DFT results

* α-CaF2(110) covered by cubic ScPt3(110): r2SCAN+rVV10 (remark: this method failed a lab check: work of separation) interfacial work of separation 1.41 J m-2
* β-Al0.25In0.25Ga1.5O3/β-Al0.75Ga1.25O3 on β-Ga2O3(−201): a dielectric-dependent hybrid + spin-orbit coupling conduction-band offset (β-Al0.75Ga1.25O3 minus β-Al0.25In0.25Ga1.5O3) 0.457 eV, calculated band gap of β-Al0.25In0.25Ga1.5O3 5.05 eV, calculated band gap of β-Al0.75Ga1.25O3 5.73 eV
* P63/mmc MnSb(10-10) on Ia-3 La2O3(110): r2SCAN+rVV10 (remark: this method failed a lab check: work of separation) interfacial work of separation 1.19 J m-2
* PbGe0.75Zr0.25O3–SrTiO3 heterointerface, pseudomorphic on AgNbO3(001): a dielectric-dependent hybrid + spin-orbit coupling (remark: this method failed a lab check: barrier for electrons) conduction-band offset (SrTiO3 minus PbGe0.75Zr0.25O3) -0.306 eV
* P-3m1 La2O2Se(0001) on Ia-3 Gd2O3(110): r2SCAN+rVV10 with HSE06 band edges (remark: 4f levels left out) valence-band offset (La2O2Se minus Gd2O3) 1.69 eV, conduction-band offset (La2O2Se minus Gd2O3) -0.439 eV
* P63/mmc Ti3SiC2(0001) on P6322 CaTa4O11(10-12): r2SCAN+rVV10 with HSE06 band edges (remark: this method failed a lab check: a barrier's change between two metals on one substrate) electron barrier height 0.487 eV, hole barrier height 4.47 eV
* tetragonal Nb3Si2(110) covered by cubic CoAl(110): r2SCAN+rVV10 interfacial work of separation 4.04 J m-2, minimum distance across the interface d_min 2.29 Å, Φ(CoAl) − Φ(Nb3Si2) 0.382 eV
* MoTe2/GaTe van der Waals heterostructure: r2SCAN+rVV10 with HSE06 band edges conduction-band offset (MoTe2 minus GaTe) -0.185 eV
* BaIrGa6 (P4/mmm), (101) surface: r²SCAN E_surf 0.90 J m-2
* cubic Ge(110) covered by rhombohedral NaErS2(10-14), lattice match 2: r2SCAN+rVV10 interfacial work of separation 0.518 J m-2, minimum distance across the interface d_min 2.49 Å, interface dipole (ID) -0.969 eV
* Im-3m Ta(110) on Cm ScAl3N4(010) [wurtzite (11-20)]: r2SCAN+rVV10 with HSE06 band edges (remark: this method failed a lab check: a barrier's change between two metals on one substrate) electron barrier height 1.86 eV, hole barrier height 3.18 eV
* orthorhombic AgCu2PS4(110)/cubic ScPdSb(100) heterointerface: r2SCAN+rVV10 with HSE06 band edges valence-band offset (AgCu2PS4 minus ScPdSb) -1.61 eV, conduction-band offset (AgCu2PS4 minus ScPdSb) 0.484 eV
* cubic BaSe(100) covered by orthorhombic NiSi(001): r2SCAN+rVV10 minimum distance across the interface d_min 2.44 Å, interface dipole (ID) 2.05 eV
* I-42d ZnGeP2(100) on Pnma NaMgF3(010): r2SCAN+rVV10 interfacial work of separation 0.493 J m-2, minimum distance across the interface d_min 2.00 Å, interface dipole (ID) 0.321 eV
* WSe2/MoTeS van der Waals heterostructure: r2SCAN+rVV10 with HSE06 band edges conduction-band offset (WSe2 minus MoTeS) 1.18 eV
* P63/mmc WSe2(0001) on Pnma SrY2O4(100): r2SCAN+rVV10 interfacial work of separation 0.382 J m-2, minimum distance across the interface d_min 3.26 Å, interface dipole (ID) 0.334 eV
* orthorhombic Zn5Y2Si (Cmcm): r²SCAN formation enthalpy -0.51 eV per atom
* trigonal Pr2O2S(01-11) covered by orthorhombic SrSnO3(001): r2SCAN+rVV10 interfacial work of separation 0.897 J m-2, minimum distance across the interface d_min 2.46 Å, interface dipole (ID) -0.161 eV
* stannite-type Cu2CdGeTe4(001)/defect chalcopyrite ZnAl2Te4(100) heterointerface: r2SCAN+rVV10 with HSE06 band edges valence-band offset (Cu2CdGeTe4 minus ZnAl2Te4) 1.79 eV, conduction-band offset (Cu2CdGeTe4 minus ZnAl2Te4) 0.117 eV
* HfSeS on PtSTe: r2SCAN+rVV10 with HSE06 band edges (remark: this method failed a lab check: barrier for holes) valence-band offset (PtSTe minus HfSeS) 1.04 eV
* rhombohedral Al4C3(0001)/cubic BaF2(111) heterointerface: r2SCAN+rVV10 with HSE06 band edges valence-band offset (Al4C3 minus BaF2) 5.87 eV, conduction-band offset (Al4C3 minus BaF2) -0.826 eV
* W3Y in contact with amorphous ZrO2: r²SCAN (remark: a learned potential made the glass) electrode work function (WF) after interface cleavage 3.08 eV, unrelaxed work of separation 3.81 J m-2
* Pnnm NiSb2(110) on Pnma CaZrO3(001): r2SCAN+rVV10 (remark: this method failed a lab check: work of separation) interfacial work of separation 0.795 J m-2
* cubic LaSe(100) on a cubic CdTe(100) substrate: r2SCAN+rVV10 with HSE06 band edges (remark: this method failed a lab check: a barrier's change between two metals on one substrate) electron barrier height -0.339 eV, hole barrier height 1.63 eV